Relaxed structures from a DFT study of Cu substituting for Ir at the coincidence interface of IrAl(110) with Ta-terminated WC-type TaN(0001)

They can include metastable forms and reference structures, such as a clean host or a free molecule. Learned potentials proposed many of the starting structures, and made any amorphous part.

A periodic cell (Al54CuIr53N48Ta64), relaxed in r2SCAN with the first 50 atoms held:
220
Lattice="8.9807 4.2335 0 -8.9807 8.4671 0 -0.5475 1.3397 24.128" pbc="T T T"
Ir -3.8 4.729 0.184
Ir -0.781 4.679 0.174
Ir 2.305 4.663 0.249
Al 0.721 6.828 0.224
Al 3.76 6.801 0.234
Al -5.242 6.853 0.241
Al -2.272 6.851 0.223
Ir -0.743 9.007 0.238
Ir 2.211 8.989 0.209
Al -2.178 2.548 0.258
Al 0.869 2.566 0.292
Al 3.873 2.607 0.28
Ir 5.349 4.683 0.311
Ir 8.356 4.711 0.299
Ir -6.637 8.971 0.268
Ir -3.69 8.994 0.253
Al -2.155 11.092 0.263
Al 0.787 11.089 0.253
N 6.431 4.882 20.532
N 3.621 5.139 20.525
N 0.834 5.423 20.512
N -1.95 5.707 20.502
N -4.744 5.977 20.511
N 5.324 7.54 20.527
N 2.542 7.819 20.501
N -0.244 8.087 20.492
N -3.048 8.346 20.498
N -5.87 8.606 20.514
N 1.433 10.465 20.53
N -1.383 10.711 20.544
N 0.279 13.097 20.529
N 1.943 2.751 20.558
N -0.867 3.027 20.556
N -4.211 10.957 20.553
Ta -1.684 7.385 21.946
Ta 0.398 1.987 22.042
Ta 4.907 4.146 22.007
Ta 2.093 4.402 21.99
Ta -0.686 4.708 21.983
Ta -3.432 4.993 21.979
Ta 6.559 6.486 22.028
Ta 3.816 6.78 21.996
Ta 1.089 7.094 21.966
Ta -4.498 7.653 21.966
Ta -7.346 7.911 21.991
Ta 2.78 9.493 21.986
Ta -0.026 9.739 22.005
Ta -2.857 9.975 22.02
Ta -5.717 10.211 22.03
Ta -1.227 12.38 22.002
Al -2.233 4.688 2.304
Al 0.772 4.692 2.309
Al 3.756 8.925 2.325
Ir -0.702 2.573 2.406
Ir 2.305 2.571 2.432
Al 3.787 4.696 2.357
Al 6.794 4.698 2.397
Ir -6.699 6.825 2.421
Ir -3.717 6.822 2.393
Ir -0.732 6.811 2.369
Ir 2.263 6.811 2.37
Ir 5.268 6.812 2.388
Al -8.172 8.934 2.409
Al -5.183 8.937 2.399
Al -2.204 8.937 2.379
Al 0.772 8.932 2.351
Ir -3.682 11.042 2.456
Ir -0.7 11.056 2.451
Al -2.214 2.575 4.492
Al 0.786 2.575 4.507
Al 3.784 2.573 4.529
Ir -3.714 4.692 4.479
Ir -0.719 4.69 4.474
Ir 2.276 4.691 4.491
Ir 5.272 4.692 4.518
Ir 8.268 4.692 4.537
Al -5.21 6.807 4.509
Al -2.217 6.804 4.49
Al 0.776 6.804 4.478
Al 3.77 6.806 4.48
Ir -6.699 8.923 4.531
Ir -3.705 8.919 4.532
Ir -0.715 8.919 4.513
Ir 2.274 8.922 4.493
Al -2.206 11.04 4.54
Al 0.781 11.041 4.53
Ir -0.717 2.565 6.611
Ir 2.272 2.558 6.626
Al -2.212 4.685 6.59
Al 0.781 4.686 6.596
Al 3.766 4.684 6.619
Al 6.759 4.684 6.64
Ir -6.711 6.807 6.629
Ir -3.717 6.802 6.612
Ir -0.718 6.805 6.593
Ir 2.277 6.803 6.592
Ir 5.269 6.799 6.596
Al -8.209 8.914 6.649
Al -5.217 8.915 6.648
Al -2.219 8.917 6.642
Al 0.78 8.921 6.625
Al 3.773 8.921 6.601
Ir -3.717 11.036 6.649
Ir -0.724 11.032 6.653
Al -2.206 2.574 8.748
Ir -3.701 4.671 8.672
Ir -0.708 4.691 8.668
Ir 2.272 4.7 8.705
Ir 5.256 4.696 8.73
Al -2.219 6.796 8.739
Al 0.802 6.802 8.742
Al 3.773 6.803 8.748
Ir -3.739 8.912 8.742
Ir -0.726 8.904 8.726
Ir 2.285 8.893 8.706
Al 0.769 2.573 8.773
Al 3.742 2.565 8.798
Ir 8.242 4.681 8.751
Al -5.23 6.788 8.781
Ir -6.735 8.909 8.756
Al -2.249 11.021 8.821
Al 0.755 11.015 8.824
Al -2.17 4.712 10.842
Ir -3.707 6.756 10.823
Ir -0.693 6.795 10.815
Cu 2.337 6.79 10.832
Al 0.853 8.829 10.837
Al 3.83 8.877 10.845
Ir -0.726 2.643 10.888
Ir 2.209 2.636 10.915
Al 0.788 4.75 10.867
Al 3.724 4.744 10.878
Al 6.709 4.708 10.891
Ir -6.737 6.731 10.915
Ir 5.306 6.846 10.876
Al -8.275 8.928 10.897
Al -5.273 8.896 10.887
Al -2.23 8.869 10.865
Ir -3.82 11.065 10.941
Ir -0.814 11.007 10.951
Ta 0.536 2.065 13.248
Ta -0.656 4.712 13.237
Ta -3.51 4.944 13.238
Ta 6.683 6.537 13.229
Ta 3.806 6.789 13.193
Ta 0.977 7.029 13.19
Ta -1.837 7.299 13.219
Ta 5.039 4.227 13.271
Ta 2.189 4.454 13.28
Ta -4.568 7.608 13.254
Ta -7.307 7.916 13.291
Ta 2.674 9.463 13.276
Ta -0.088 9.748 13.255
Ta -2.845 10.037 13.27
Ta -5.629 10.29 13.265
Ta -1.114 12.423 13.301
N 1.998 2.792 14.727
N -0.823 3.04 14.706
N 6.493 4.912 14.747
N 3.668 5.17 14.732
N 0.841 5.424 14.718
N -1.981 5.677 14.709
N -4.783 5.949 14.726
N 5.329 7.524 14.691
N 2.511 7.794 14.685
N -0.29 8.065 14.687
N -3.078 8.35 14.726
N 1.407 10.469 14.741
N -1.376 10.745 14.741
N -4.174 11.012 14.734
N -5.864 8.626 14.754
N -8.656 8.889 14.762
Ta 1.033 7.094 16.143
Ta -1.77 7.36 16.15
Ta 0.485 2.078 16.178
Ta 4.977 4.195 16.177
Ta 2.163 4.455 16.169
Ta -0.65 4.713 16.152
Ta -3.458 4.974 16.151
Ta 6.654 6.571 16.164
Ta 3.841 6.831 16.151
Ta -4.57 7.629 16.169
Ta -7.371 7.898 16.187
Ta 2.719 9.475 16.164
Ta -0.082 9.744 16.167
Ta -2.882 10.015 16.175
Ta -5.686 10.283 16.181
Ta -1.194 12.398 16.19
N 1.971 2.78 17.637
N -0.839 3.043 17.628
N 6.462 4.898 17.639
N 3.653 5.159 17.628
N 0.843 5.423 17.615
N -1.959 5.687 17.608
N -4.762 5.954 17.614
N 5.335 7.539 17.617
N 2.532 7.804 17.609
N -0.27 8.073 17.606
N -3.073 8.34 17.615
N -5.879 8.606 17.631
N -8.688 8.87 17.642
N 1.414 10.456 17.625
N -1.39 10.722 17.632
N -4.198 10.986 17.636
Ta 0.467 2.066 19.097
Ta 4.957 4.179 19.095
Ta 2.15 4.443 19.084
Ta -0.652 4.71 19.073
Ta -3.452 4.979 19.069
Ta 6.64 6.563 19.088
Ta 3.839 6.829 19.073
Ta 1.041 7.097 19.06
Ta -1.758 7.365 19.056
Ta -4.564 7.63 19.072
Ta -7.376 7.894 19.09
Ta 2.729 9.482 19.073
Ta -0.075 9.748 19.079
Ta -2.884 10.009 19.087
Ta -5.699 10.27 19.095
Ta -1.211 12.387 19.098

A periodic cell (Al54CuIr53N48Ta64), relaxed in r2SCAN with the first 50 atoms held:
220
Lattice="8.9807 4.2335 0 -8.9807 8.4671 0 -0.5475 1.3397 24.128" pbc="T T T"
Ir -3.8 4.729 0.184
Ir -0.781 4.679 0.174
Ir 2.305 4.663 0.249
Al 0.721 6.828 0.224
Al 3.76 6.801 0.234
Al -5.242 6.853 0.241
Al -2.272 6.851 0.223
Ir -0.743 9.007 0.238
Ir 2.211 8.989 0.209
Al -2.178 2.548 0.258
Al 0.869 2.566 0.292
Al 3.873 2.607 0.28
Ir 5.349 4.683 0.311
Ir 8.356 4.711 0.299
Ir -6.637 8.971 0.268
Ir -3.69 8.994 0.253
Al -2.155 11.092 0.263
Al 0.787 11.089 0.253
N 6.431 4.882 20.532
N 3.621 5.139 20.525
N 0.834 5.423 20.512
N -1.95 5.707 20.502
N -4.744 5.977 20.511
N 5.324 7.54 20.527
N 2.542 7.819 20.501
N -0.244 8.087 20.492
N -3.048 8.346 20.498
N -5.87 8.606 20.514
N 1.433 10.465 20.53
N -1.383 10.711 20.544
N 0.279 13.097 20.529
N 1.943 2.751 20.558
N -0.867 3.027 20.556
N -4.211 10.957 20.553
Ta -1.684 7.385 21.946
Ta 0.398 1.987 22.042
Ta 4.907 4.146 22.007
Ta 2.093 4.402 21.99
Ta -0.686 4.708 21.983
Ta -3.432 4.993 21.979
Ta 6.559 6.486 22.028
Ta 3.816 6.78 21.996
Ta 1.089 7.094 21.966
Ta -4.498 7.653 21.966
Ta -7.346 7.911 21.991
Ta 2.78 9.493 21.986
Ta -0.026 9.739 22.005
Ta -2.857 9.975 22.02
Ta -5.717 10.211 22.03
Ta -1.227 12.38 22.002
Al -2.228 4.693 2.307
Al 0.776 4.697 2.312
Al 3.762 8.931 2.327
Ir -0.698 2.58 2.406
Ir 2.308 2.575 2.434
Al 3.788 4.702 2.359
Al 6.798 4.704 2.396
Ir -6.693 6.835 2.423
Ir -3.713 6.829 2.392
Ir -0.728 6.816 2.368
Ir 2.267 6.818 2.369
Ir 5.273 6.818 2.387
Al -8.167 8.94 2.41
Al -5.18 8.944 2.401
Al -2.201 8.944 2.377
Al 0.777 8.939 2.35
Ir -0.695 11.063 2.438
Ir -3.68 11.049 2.455
Al -2.201 2.585 4.492
Al 0.791 2.586 4.511
Al 3.79 2.587 4.531
Ir -3.703 4.702 4.481
Ir -0.711 4.7 4.479
Ir 2.282 4.701 4.494
Ir 5.281 4.704 4.518
Ir 8.277 4.695 4.528
Al -5.199 6.816 4.512
Al -2.207 6.816 4.488
Al 0.78 6.816 4.475
Al 3.779 6.817 4.479
Ir -6.69 8.936 4.541
Ir -3.698 8.93 4.531
Ir -0.708 8.94 4.501
Ir 2.283 8.934 4.491
Al -2.198 11.051 4.535
Al 0.79 11.052 4.526
Ir -0.705 2.587 6.62
Ir 2.282 2.585 6.634
Al -2.186 4.7 6.611
Al 0.778 4.702 6.619
Al 3.784 4.703 6.62
Al 6.777 4.701 6.637
Ir -6.7 6.815 6.633
Ir -3.7 6.816 6.611
Ir -0.707 6.812 6.593
Ir 2.286 6.817 6.585
Ir 5.285 6.817 6.594
Al -5.204 8.931 6.649
Al -2.206 8.931 6.634
Al 0.784 8.932 6.614
Al 3.785 8.933 6.601
Ir -3.705 11.05 6.645
Al -8.198 8.932 6.65
Ir -0.712 11.049 6.651
Al -2.192 2.609 8.745
Ir -3.683 4.692 8.666
Cu -0.693 4.703 8.68
Ir 2.288 4.718 8.695
Ir 5.289 4.711 8.728
Al -2.174 6.792 8.733
Al 0.795 6.798 8.714
Al 3.8 6.823 8.724
Ir -3.717 8.927 8.737
Ir -0.715 8.92 8.72
Ir 2.281 8.919 8.689
Al 0.77 2.606 8.772
Al 3.758 2.583 8.795
Ir 8.262 4.706 8.753
Al -5.199 6.806 8.771
Ir -6.715 8.93 8.752
Al -2.23 11.04 8.814
Al 0.768 11.041 8.814
Al -2.136 4.734 10.834
Ir -3.636 6.785 10.817
Ir -0.625 6.851 10.837
Al 0.865 8.912 10.822
Al 3.868 8.94 10.824
Ir -0.747 2.614 10.899
Ir 2.202 2.637 10.912
Al 0.774 4.733 10.851
Al 3.74 4.73 10.87
Al 6.703 4.718 10.889
Ir -6.689 6.769 10.884
Ir 2.34 6.842 10.853
Ir 5.296 6.867 10.874
Al -8.255 8.933 10.889
Al -5.236 8.913 10.88
Al -2.202 8.898 10.854
Ir -0.796 11.027 10.946
Ir -3.808 11.072 10.936
Ta -0.669 4.7 13.246
Ta -3.51 4.936 13.238
Ta 6.677 6.539 13.236
Ta 3.82 6.772 13.219
Ta 0.962 7.015 13.211
Ta -1.857 7.285 13.227
Ta 0.542 2.073 13.251
Ta 5.042 4.222 13.28
Ta 2.191 4.472 13.255
Ta -4.591 7.589 13.252
Ta -7.318 7.898 13.283
Ta 2.661 9.433 13.252
Ta -0.119 9.734 13.255
Ta -2.868 10.031 13.265
Ta -5.636 10.29 13.261
Ta -1.116 12.428 13.295
N 1.995 2.792 14.722
N -0.824 3.037 14.711
N 3.668 5.167 14.736
N 0.837 5.422 14.721
N -1.988 5.674 14.715
N -4.793 5.936 14.716
N 5.329 7.518 14.701
N 2.505 7.781 14.692
N -0.302 8.057 14.691
N -3.089 8.339 14.723
N -5.871 8.62 14.748
N 1.402 10.456 14.727
N -1.383 10.74 14.737
N -4.179 11.01 14.736
N 6.493 4.911 14.752
N -8.66 8.888 14.757
Ta 1.028 7.091 16.149
Ta 0.484 2.075 16.178
Ta 4.975 4.191 16.181
Ta 2.161 4.451 16.166
Ta -0.653 4.71 16.156
Ta -3.464 4.97 16.153
Ta 6.653 6.567 16.17
Ta 3.839 6.827 16.158
Ta -1.777 7.356 16.152
Ta -4.577 7.624 16.166
Ta -7.376 7.894 16.182
Ta 2.713 9.47 16.159
Ta -0.087 9.74 16.165
Ta -2.887 10.011 16.174
Ta -5.69 10.279 16.179
Ta -1.197 12.394 16.188
N 1.97 2.778 17.635
N -0.84 3.041 17.63
N 6.461 4.895 17.64
N 3.65 5.156 17.63
N 0.842 5.42 17.616
N -1.963 5.684 17.61
N -4.766 5.951 17.612
N 5.333 7.537 17.62
N 2.529 7.803 17.611
N -0.274 8.071 17.607
N -3.078 8.337 17.614
N -5.883 8.602 17.628
N -8.69 8.867 17.64
N 1.411 10.453 17.622
N -1.394 10.719 17.63
N -4.201 10.983 17.636
Ta 0.466 2.064 19.097
Ta 4.956 4.178 19.096
Ta 2.149 4.441 19.084
Ta -0.654 4.708 19.075
Ta -3.454 4.977 19.07
Ta 6.639 6.562 19.09
Ta 3.838 6.827 19.075
Ta 1.039 7.096 19.061
Ta -1.76 7.364 19.057
Ta -4.566 7.629 19.071
Ta -7.378 7.892 19.088
Ta 2.727 9.48 19.072
Ta -0.077 9.746 19.078
Ta -2.886 10.007 19.087
Ta -5.7 10.268 19.094
Ta -1.212 12.385 19.098

A periodic cell (Al54CuIr53N48Ta64), relaxed in r2SCAN with the first 50 atoms held:
220
Lattice="8.9807 4.2335 0 -8.9807 8.4671 0 -0.5475 1.3397 24.128" pbc="T T T"
Ir -3.8 4.729 0.184
Ir -0.781 4.679 0.174
Ir 2.305 4.663 0.249
Al 0.721 6.828 0.224
Al 3.76 6.801 0.234
Al -5.242 6.853 0.241
Al -2.272 6.851 0.223
Ir -0.743 9.007 0.238
Ir 2.211 8.989 0.209
Al -2.178 2.548 0.258
Al 0.869 2.566 0.292
Al 3.873 2.607 0.28
Ir 5.349 4.683 0.311
Ir 8.356 4.711 0.299
Ir -6.637 8.971 0.268
Ir -3.69 8.994 0.253
Al -2.155 11.092 0.263
Al 0.787 11.089 0.253
N 6.431 4.882 20.532
N 3.621 5.139 20.525
N 0.834 5.423 20.512
N -1.95 5.707 20.502
N -4.744 5.977 20.511
N 5.324 7.54 20.527
N 2.542 7.819 20.501
N -0.244 8.087 20.492
N -3.048 8.346 20.498
N -5.87 8.606 20.514
N 1.433 10.465 20.53
N -1.383 10.711 20.544
N 0.279 13.097 20.529
N 1.943 2.751 20.558
N -0.867 3.027 20.556
N -4.211 10.957 20.553
Ta -1.684 7.385 21.946
Ta 0.398 1.987 22.042
Ta 4.907 4.146 22.007
Ta 2.093 4.402 21.99
Ta -0.686 4.708 21.983
Ta -3.432 4.993 21.979
Ta 6.559 6.486 22.028
Ta 3.816 6.78 21.996
Ta 1.089 7.094 21.966
Ta -4.498 7.653 21.966
Ta -7.346 7.911 21.991
Ta 2.78 9.493 21.986
Ta -0.026 9.739 22.005
Ta -2.857 9.975 22.02
Ta -5.717 10.211 22.03
Ta -1.227 12.38 22.002
Al -2.228 4.699 2.306
Al 0.778 4.702 2.308
Al 3.761 8.937 2.329
Ir -0.697 2.584 2.405
Ir 2.311 2.579 2.422
Al 3.793 4.706 2.356
Al 6.8 4.709 2.398
Ir -6.692 6.839 2.424
Ir -3.711 6.835 2.392
Ir -0.726 6.823 2.369
Ir 2.269 6.824 2.369
Ir 5.274 6.824 2.386
Al -8.167 8.946 2.41
Al -5.177 8.949 2.399
Al -2.196 8.949 2.381
Al 0.78 8.944 2.356
Ir -3.675 11.054 2.455
Ir -0.692 11.068 2.451
Al -2.202 2.597 4.492
Al 0.798 2.596 4.505
Al 3.795 2.595 4.526
Ir -3.702 4.712 4.481
Ir -0.705 4.711 4.474
Ir 2.289 4.7 4.479
Ir 5.286 4.713 4.518
Ir 8.28 4.713 4.539
Al -5.201 6.828 4.512
Al -2.204 6.825 4.488
Al 0.793 6.823 4.475
Al 3.781 6.825 4.478
Ir -3.694 8.94 4.531
Ir -0.7 8.94 4.515
Ir 2.288 8.944 4.498
Ir -6.688 8.954 4.531
Al -2.193 11.059 4.54
Al 0.797 11.062 4.534
Ir -0.699 2.594 6.614
Ir 2.287 2.597 6.633
Al -2.183 4.716 6.591
Al 0.803 4.72 6.593
Al 3.784 4.718 6.614
Al 6.775 4.711 6.642
Ir -6.692 6.822 6.641
Ir -3.697 6.829 6.606
Ir -0.697 6.836 6.588
Ir 2.297 6.84 6.588
Ir 5.29 6.829 6.596
Al -5.207 8.943 6.646
Al -2.208 8.946 6.638
Al 0.811 8.949 6.648
Al 3.787 8.948 6.622
Ir -3.704 11.065 6.645
Al -8.192 8.94 6.652
Ir -0.707 11.059 6.653
Al -2.187 2.612 8.747
Ir -3.658 4.71 8.663
Ir -0.661 4.735 8.677
Ir 2.304 4.742 8.7
Ir 5.273 4.728 8.732
Al -2.177 6.833 8.727
Al 0.839 6.871 8.713
Al 3.8 6.867 8.725
Ir -3.733 8.947 8.734
Ir -0.709 8.941 8.714
Cu 2.338 8.97 8.699
Al 0.784 2.605 8.773
Al 3.755 2.596 8.797
Ir 8.254 4.71 8.755
Al -5.192 6.818 8.764
Ir -6.723 8.942 8.755
Al 0.783 11.039 8.816
Al -2.233 11.052 8.817
Ir -3.633 6.802 10.808
Ir -0.611 6.858 10.828
Al -2.189 8.907 10.845
Al 0.894 8.932 10.783
Al 3.878 8.958 10.82
Ir -0.737 2.67 10.89
Ir 2.214 2.653 10.912
Al 3.747 4.744 10.88
Al 6.713 4.743 10.894
Al -2.139 4.76 10.852
Al 0.798 4.753 10.871
Ir -6.677 6.795 10.885
Ir 2.354 6.856 10.86
Ir 5.299 6.89 10.873
Al -5.222 8.929 10.876
Al -8.261 8.959 10.893
Ir -0.785 11.036 10.948
Ir -3.799 11.084 10.939
Ta 0.529 2.061 13.248
Ta -3.512 4.933 13.24
Ta 6.68 6.529 13.231
Ta 3.822 6.766 13.221
Ta 0.961 7.009 13.205
Ta -1.861 7.274 13.215
Ta 2.659 9.422 13.246
Ta -0.124 9.728 13.247
Ta 5.038 4.21 13.286
Ta 2.192 4.454 13.272
Ta -0.664 4.699 13.25
Ta -4.601 7.573 13.251
Ta -7.337 7.887 13.288
Ta -2.876 10.018 13.262
Ta -5.645 10.279 13.26
Ta -1.128 12.411 13.301
N 1.991 2.784 14.725
N -0.827 3.033 14.711
N 3.667 5.159 14.741
N 0.837 5.416 14.723
N -1.99 5.669 14.715
N -4.798 5.929 14.717
N 5.328 7.511 14.699
N 2.504 7.774 14.69
N -0.306 8.049 14.687
N -3.095 8.331 14.716
N -5.88 8.608 14.746
N 1.395 10.445 14.724
N -1.387 10.729 14.736
N -4.185 11 14.735
N 6.489 4.903 14.754
N -8.666 8.878 14.759
Ta 1.026 7.085 16.147
Ta -1.78 7.35 16.149
Ta 0.48 2.069 16.178
Ta 4.972 4.184 16.183
Ta 2.159 4.446 16.17
Ta -0.655 4.705 16.157
Ta -3.466 4.965 16.152
Ta 6.65 6.562 16.169
Ta 3.837 6.821 16.158
Ta -4.58 7.618 16.165
Ta -7.38 7.887 16.182
Ta 2.71 9.464 16.157
Ta -0.09 9.733 16.163
Ta -2.891 10.004 16.172
Ta -5.694 10.272 16.179
Ta -1.2 12.387 16.19
N 1.967 2.774 17.636
N -0.842 3.037 17.63
N 6.459 4.891 17.641
N 3.649 5.152 17.632
N 0.84 5.416 17.617
N -1.964 5.681 17.609
N -4.768 5.947 17.611
N 5.332 7.533 17.62
N 2.527 7.799 17.61
N -0.276 8.067 17.605
N -3.08 8.333 17.613
N -5.885 8.598 17.628
N -8.693 8.863 17.64
N 1.409 10.448 17.621
N -1.396 10.714 17.63
N -4.203 10.978 17.636
Ta 0.465 2.062 19.098
Ta 4.955 4.175 19.096
Ta 2.147 4.439 19.085
Ta -0.654 4.706 19.075
Ta -3.455 4.975 19.07
Ta 6.638 6.56 19.09
Ta 3.837 6.825 19.075
Ta 1.038 7.094 19.061
Ta -1.761 7.361 19.056
Ta -4.567 7.626 19.07
Ta -7.379 7.89 19.088
Ta 2.726 9.478 19.071
Ta -0.078 9.744 19.077
Ta -2.887 10.005 19.086
Ta -5.701 10.266 19.094
Ta -1.213 12.383 19.098

A periodic cell (Al54CuIr53N48Ta64), relaxed in r2SCAN with the first 50 atoms held:
220
Lattice="8.9807 4.2335 0 -8.9807 8.4671 0 -0.5475 1.3397 24.128" pbc="T T T"
Ir -3.8 4.729 0.184
Ir -0.781 4.679 0.174
Ir 2.305 4.663 0.249
Al 0.721 6.828 0.224
Al 3.76 6.801 0.234
Al -5.242 6.853 0.241
Al -2.272 6.851 0.223
Ir -0.743 9.007 0.238
Ir 2.211 8.989 0.209
Al -2.178 2.548 0.258
Al 0.869 2.566 0.292
Al 3.873 2.607 0.28
Ir 5.349 4.683 0.311
Ir 8.356 4.711 0.299
Ir -6.637 8.971 0.268
Ir -3.69 8.994 0.253
Al -2.155 11.092 0.263
Al 0.787 11.089 0.253
N 6.431 4.882 20.532
N 3.621 5.139 20.525
N 0.834 5.423 20.512
N -1.95 5.707 20.502
N -4.744 5.977 20.511
N 5.324 7.54 20.527
N 2.542 7.819 20.501
N -0.244 8.087 20.492
N -3.048 8.346 20.498
N -5.87 8.606 20.514
N 1.433 10.465 20.53
N -1.383 10.711 20.544
N 0.279 13.097 20.529
N 1.943 2.751 20.558
N -0.867 3.027 20.556
N -4.211 10.957 20.553
Ta -1.684 7.385 21.946
Ta 0.398 1.987 22.042
Ta 4.907 4.146 22.007
Ta 2.093 4.402 21.99
Ta -0.686 4.708 21.983
Ta -3.432 4.993 21.979
Ta 6.559 6.486 22.028
Ta 3.816 6.78 21.996
Ta 1.089 7.094 21.966
Ta -4.498 7.653 21.966
Ta -7.346 7.911 21.991
Ta 2.78 9.493 21.986
Ta -0.026 9.739 22.005
Ta -2.857 9.975 22.02
Ta -5.717 10.211 22.03
Ta -1.227 12.38 22.002
Al -2.226 4.698 2.3
Al 0.779 4.7 2.306
Al 3.762 8.936 2.323
Ir -0.695 2.582 2.405
Ir 2.312 2.578 2.435
Al 3.793 4.705 2.356
Al 6.801 4.707 2.397
Ir -6.692 6.839 2.424
Ir -3.71 6.834 2.392
Ir -0.725 6.824 2.367
Ir 2.27 6.822 2.369
Ir 5.276 6.822 2.386
Al -8.165 8.944 2.411
Al -5.176 8.948 2.401
Al -2.197 8.949 2.378
Al 0.779 8.944 2.351
Ir -3.675 11.053 2.458
Ir -0.692 11.067 2.453
Al -2.199 2.592 4.487
Al 0.8 2.592 4.508
Al 3.796 2.591 4.531
Ir -3.698 4.71 4.477
Ir -0.705 4.708 4.468
Ir 2.289 4.707 4.491
Ir 5.286 4.709 4.519
Ir 8.283 4.71 4.541
Al -5.194 6.826 4.509
Al -2.204 6.824 4.483
Al 0.79 6.823 4.469
Al 3.785 6.824 4.474
Ir -6.684 8.941 4.544
Ir -3.691 8.939 4.534
Ir -0.701 8.94 4.515
Ir 2.29 8.943 4.491
Al -2.192 11.059 4.542
Al 0.795 11.06 4.533
Ir -0.699 2.588 6.612
Ir 2.289 2.589 6.638
Al -2.189 4.711 6.582
Al 0.797 4.71 6.591
Al 3.786 4.709 6.615
Al 6.781 4.707 6.642
Ir -6.686 6.826 6.636
Ir -3.689 6.831 6.61
Ir -0.696 6.832 6.586
Ir 2.297 6.828 6.583
Ir 5.292 6.822 6.593
Al -2.195 8.946 6.643
Al 0.799 8.946 6.62
Al 3.8 8.944 6.595
Al -8.191 8.939 6.659
Al -5.193 8.942 6.654
Ir -3.699 11.061 6.651
Ir -0.703 11.06 6.659
Al -2.191 2.602 8.743
Ir -3.667 4.709 8.667
Ir -0.686 4.72 8.665
Ir 2.292 4.724 8.699
Ir 5.275 4.722 8.732
Al -2.167 6.837 8.727
Al 0.818 6.835 8.71
Al 3.81 6.837 8.72
Ir -3.703 8.949 8.75
Ir 2.319 8.933 8.691
Ir -0.693 8.971 8.749
Al 0.78 2.593 8.773
Al 3.762 2.59 8.807
Ir 8.261 4.686 8.782
Al -5.176 6.825 8.774
Ir -6.704 8.937 8.767
Al -2.23 11.058 8.826
Al 0.8 11.052 8.814
Ir -3.606 6.811 10.814
Ir -0.613 6.836 10.82
Al 0.889 8.903 10.836
Al 3.889 8.963 10.836
Ir 2.203 2.646 10.922
Ir -0.741 2.667 10.888
Al 0.79 4.75 10.867
Al -2.141 4.75 10.858
Al 3.739 4.75 10.873
Al 6.71 4.76 10.889
Ir -6.673 6.764 10.886
Ir 2.354 6.856 10.852
Ir 5.299 6.887 10.87
Al -8.239 8.943 10.901
Al -5.212 8.927 10.9
Al -2.175 8.929 10.878
Cu -0.755 11.048 10.939
Ir -3.789 11.117 10.943
Ta 0.526 2.061 13.243
Ta -0.669 4.707 13.25
Ta -3.512 4.942 13.243
Ta 6.676 6.537 13.231
Ta 3.823 6.772 13.22
Ta 0.961 7.01 13.204
Ta -1.856 7.282 13.215
Ta 5.034 4.212 13.272
Ta 2.193 4.47 13.258
Ta -4.597 7.577 13.253
Ta -7.33 7.888 13.284
Ta 2.659 9.439 13.254
Ta -0.12 9.745 13.256
Ta -2.859 10.026 13.279
Ta -5.652 10.281 13.271
Ta -1.144 12.389 13.299
N 1.986 2.789 14.722
N -0.827 3.034 14.707
N 6.487 4.904 14.746
N 3.665 5.163 14.736
N 0.836 5.422 14.723
N -1.988 5.675 14.718
N -4.795 5.933 14.724
N 5.329 7.517 14.7
N 2.505 7.779 14.687
N -0.303 8.056 14.685
N -3.092 8.337 14.718
N -5.877 8.614 14.746
N -8.672 8.878 14.749
N 1.403 10.453 14.733
N -4.19 11.004 14.739
N -1.394 10.729 14.755
Ta 1.026 7.089 16.147
Ta 0.479 2.071 16.174
Ta 4.969 4.186 16.181
Ta 2.156 4.448 16.166
Ta -0.655 4.707 16.157
Ta -3.464 4.967 16.155
Ta 6.649 6.563 16.167
Ta 3.837 6.824 16.157
Ta -1.778 7.354 16.15
Ta -4.58 7.62 16.166
Ta -7.381 7.89 16.183
Ta 2.711 9.467 16.16
Ta -0.089 9.737 16.166
Ta -2.893 10.006 16.177
Ta -5.696 10.275 16.179
Ta -1.202 12.39 16.187
N 1.966 2.776 17.634
N -0.842 3.038 17.628
N 6.458 4.892 17.639
N 3.648 5.154 17.629
N 0.84 5.418 17.616
N -1.964 5.682 17.61
N -4.768 5.949 17.613
N 5.332 7.534 17.62
N 2.528 7.8 17.61
N -0.275 8.069 17.606
N -3.08 8.334 17.614
N -5.886 8.6 17.628
N -8.694 8.865 17.639
N 1.409 10.45 17.622
N -1.395 10.716 17.631
N -4.205 10.98 17.636
Ta 0.465 2.063 19.096
Ta 4.955 4.176 19.095
Ta 2.147 4.44 19.084
Ta -0.654 4.707 19.075
Ta -3.455 4.976 19.07
Ta 6.638 6.56 19.089
Ta 3.837 6.826 19.075
Ta 1.038 7.095 19.061
Ta -1.761 7.362 19.057
Ta -4.567 7.627 19.071
Ta -7.38 7.891 19.088
Ta 2.726 9.479 19.072
Ta -0.078 9.745 19.079
Ta -2.888 10.006 19.087
Ta -5.702 10.267 19.094
Ta -1.213 12.384 19.097
